{"compound": "AlSbO4", "space_group": "P-42_1m", "method": "QSGW", "calculated Eg [eV]": 3.70}
{"compound": "RbAuH3", "space_group": "I4/mmm", "method": "DD-r2SCANH with spin-orbit coupling", "calculated Eg [eV]": 3.43}